DFT results

* 3R-TaSe2: LDA DOS within ~0.4 eV of E_F 0.654 states/eV per atom
* HfTiWAl2Ga (Cm), 1 + 1 superlattice: rSCAN DOS within ~0.4 eV of E_F 0.596 states/eV per atom
* monoclinic MgAgSr2 (P21/m): HSE06 DOS within ~0.4 eV of E_F 0.675 states/eV per atom
* L10 RhV: HSE06 DOS within ~0.4 eV of E_F 0.806 states/eV per atom